At the r2SCAN meta-GGA level, vanadium at the Ta position (8-fold site) in Ta2NbW4 in Cm (1 in every 8 substituted) shows a substitution energy of 0.08 eV.

At the HSE06 hybrid DFT level, a Zr3NO(0001) slab in R-3 (thickness t = 5.2 Å) (remark: doubtful: it includes the strain energy of another functional's geometry) shows a surface energy of 1.69 J/m2.

At the HSE06 hybrid DFT level, C at the N position in Ti3TaN in Pm-3m (1 in every 8 substituted) shows a density of states within about 0.4 eV of the Fermi level of 0.448 states/eV per atom.

At the r2SCAN meta-GGA level, BaGeP2 in I-42d shows an elastic constant C33 of 54.08 GPa, an elastic constant C44 of 23.41 GPa, a Poisson's ratio (Hill average) of 0.287, a longitudinal speed of sound in a polycrystal of 4.438 km/s, a transverse speed of sound in a polycrystal of 2.427 km/s and an elastic Debye temperature of 272.2 K.